{"formula": "amorphous SiO2 with 4.1 OH per nm²", "case": "C atom (in C6H16N, which has no bond to the surface; bonded to 2 H, N and C; one of 3 alike) of reacted NEt3 (turned into C6H16N (with H from the slab, with no bond to the surface)), coverage 0.69 per nm²", "xc": "PBEsol ΔSCF on r2SCAN+rVV10 geometries", "remark": "its lab check passed, but had no case like this; one small patch, and a learned potential made the glass; the surface is metastable, as it has a lower form; other products may be lower", "BE(C 1s) relative to E_vac of the surface prior to adsorption (single-line experimental calibration) [eV]": 291.74}
{"formula": "gaseous diisopropylzinc (Zn(iPr)2)", "case": "C atom (bonded to 3 H and C; one of 4 alike), isolated molecule", "xc": "RPBE ΔSCF on r2SCAN+rVV10 geometries", "remark": "its lab check passed, but lacked some of these elements", "EB(C 1s) (E_vac = 0, calibrated to one experimental line) [eV]": 290.18, "C 1s core-level shift with respect to C bound to 4 H atoms in gaseous CH₄ [eV]": -0.66}
{"formula": "bare CoSi2(111), ending in a Si-Co-Si trilayer", "case": "C atom (in C2H5; bonded to 2 H and C, and to Si of the surface; one of 2 alike) of reacted AlEt3 (split into C2H5Al (on Co and Si) and 2 × C2H5 (on Si)), coverage 0.91 per nm²", "xc": "RPBE ΔSCF on r2SCAN+rVV10 geometries", "remark": "its lab check passed, but had no case like this; other products may be lower", "C 1s core-electron binding energy (CEBE) from EF on a scale anchored to one measured line [eV]": 283.46}
{"formula": "clean Ir(111)", "case": "C atom (bonded to O and S, and to Ir of the surface) of intact adsorbed COS, coverage 0.98 per nm²", "xc": "r2SCAN ΔSCF on r2SCAN+rVV10 geometries", "remark": "its lab check passed, but had no case like this; at best metastable, as a reacted form is lower", "C 1s core-electron binding energy (CEBE) from EF on a scale anchored to one measured line [eV]": 286.42}
{"formula": "clean W(110)", "case": "C atom (bonded to H and 2 C, and to 2 W of the surface) of intact adsorbed Ru(EtCp)2, coverage 0.88 per nm²", "xc": "RPBE ΔSCF on r2SCAN+rVV10 geometries", "remark": "its lab check passed, but had no case like this; partly dissociated, with a bond stretched by over 18%", "C 1s core-electron binding energy (CEBE) from EF on a scale anchored to one measured line [eV]": 284.81}
{"formula": "gaseous tris(isopropylcyclopentadienyl)lanthanum (La(iPrCp)3)", "case": "C atom (bonded to H, 2 C and La; C-C 1.41 Å, C-La 2.83 Å; one of 6 alike), isolated molecule", "xc": "RPBE ΔSCF on r2SCAN+rVV10 geometries", "remark": "its lab check passed, but lacked some of these elements", "EB(C 1s) (E_vac = 0, calibrated to one experimental line) [eV]": 289.19, "C 1s core-level shift with respect to C bound to 4 H atoms in gaseous CH₄ [eV]": -1.65}
{"formula": "bare NiSi (010) substrate (Pnma axes, b < a, c)", "case": "C atom (bonded to 3 F and C) of intact adsorbed CF3COOH, coverage 0.89 per nm²", "xc": "r2SCAN ΔSCF on r2SCAN+rVV10 geometries", "remark": "its lab check passed, but had no case like this; the thin slab distorts; the surface is metastable, as it has a lower form; at best metastable, as a reacted form is lower", "C 1s core-electron binding energy (CEBE) from EF on a scale anchored to one measured line [eV]": 291.76}
{"formula": "clean Rh(111)", "case": "C atom (in C4MoO4; bonded to O and Mo, and to 3 Rh of the surface) of reacted Mo(CO)6 (split into C4MoO4 (on Rh) and 2 × CO (on Rh)), coverage 1.01 per nm²", "xc": "RPBE ΔSCF on r2SCAN+rVV10 geometries", "remark": "its lab check passed, but had no case like this; other products may be lower", "C 1s core-electron binding energy (CEBE) from EF on a scale anchored to one measured line [eV]": 285.26}
{"formula": "clean Co(0001)", "case": "C atom (bonded to 3 H and C; one of 2 alike) of intact adsorbed acetylacetone (enol), coverage 1.19 per nm²", "xc": "r2SCAN ΔSCF on r2SCAN+rVV10 geometries", "remark": "its lab check passed, but had no case like this", "C 1s core-electron binding energy (CEBE) from EF on a scale anchored to one measured line [eV]": 284.60}
{"formula": "clean Cu(111)", "case": "C atom (in C5MoO5; bonded to O and Mo, and to Cu of the surface; one of 2 alike) of the adsorbed product of the step Mo(CO)6 → Mo(CO)5* + CO*, coverage 1.14 per nm²", "xc": "r2SCAN ΔSCF on r2SCAN+rVV10 geometries", "remark": "its lab check passed, but had no case like this; the product may have lower forms", "C 1s core-electron binding energy (CEBE) from EF on a scale anchored to one measured line [eV]": 285.99}
{"formula": "clean α-Al₂O₃(0001) surface", "case": "C atom (in C4H12NSi; bonded to 3 H and Si; C-Si 1.84 Å) of the adsorbed product of the step SiMe2(NMe2)2 → SiMe2(NMe2)* + NMe2*, coverage 0.73 per nm²", "xc": "PBEsol ΔSCF on r2SCAN+rVV10 geometries", "remark": "its lab check passed, but had no case like this; the product may have lower forms", "BE(C 1s) relative to E_vac of the surface prior to adsorption (single-line experimental calibration) [eV]": 288.64}
{"formula": "Si(100)-p(2×2) (clean, buckled dimers)", "case": "C atom (in C4F6, which has no bond to the surface; bonded to F and 2 C; one of 2 alike) of reacted octafluorocyclobutane (split into C4F6 (with no bond to the surface) and 2 × F (on Si)), coverage 0.85 per nm²", "xc": "HSE06 ΔSCF on r2SCAN+rVV10 geometries", "remark": "its lab check passed, but had no case like this; other products may be lower; less sure, as electrons probably drifted into a level that the hole pulls down", "BE(C 1s) relative to E_vac of the surface prior to adsorption (single-line experimental calibration) [eV]": 293.64}
{"formula": "amorphous HfO₂ with 6.7 OH groups/nm²", "case": "C atom (in C6H18HfN3; bonded to 3 H and N; one of 6 alike) of the adsorbed product of the step O-H* + Hf(NMe2)4 → O-Hf(NMe2)3* + HNMe2, coverage 0.84 per nm²", "xc": "r2SCAN ΔSCF on r2SCAN+rVV10 geometries", "remark": "its lab check passed, but had no case like this; one small patch, and a learned potential made the glass; the product may have lower forms", "BE(C 1s) relative to E_vac of the surface prior to adsorption (single-line experimental calibration) [eV]": 290.19}
{"formula": "bare Ru(0001)", "case": "C atom (bonded to H and 2 C, and to 2 Ru of the surface; one of 2 alike) of intact adsorbed RuCp2, coverage 0.99 per nm²", "xc": "r2SCAN ΔSCF on r2SCAN+rVV10 geometries", "remark": "its lab check passed, but had no case like this; partly dissociated, with a bond stretched by over 18%; at best metastable, as a reacted form is lower", "C 1s core-electron binding energy (CEBE) from EF on a scale anchored to one measured line [eV]": 284.57}
{"formula": "bare Mo(110)", "case": "C atom (in C12H11Mo; bonded to H, 2 C and Mo, and to Mo of the surface; C-C 1.43 to 1.45 Å, C-Mo 2.22 Å, C-surface Mo 2.35 Å) of reacted Mo(C6H6)2 (split into C12H11Mo (on Mo) and H (on Mo)), coverage 0.89 per nm²", "xc": "PBEsol ΔSCF on r2SCAN+rVV10 geometries", "remark": "its lab check passed, but had no case like this; other products may be lower", "C 1s core-electron binding energy (CEBE) from EF on a scale anchored to one measured line [eV]": 284.79}
{"formula": "clean (100) surface of TiN", "case": "C atom (bonded to 3 H and N; one of 6 alike) of intact adsorbed HfCp(NMe2)3, coverage 0.86 per nm²", "xc": "RPBE ΔSCF on r2SCAN+rVV10 geometries", "remark": "its lab check passed, but had no case like this; the hole is probably overscreened in this small cell", "C 1s core-electron binding energy (CEBE) from EF on a scale anchored to one measured line [eV]": 286.24}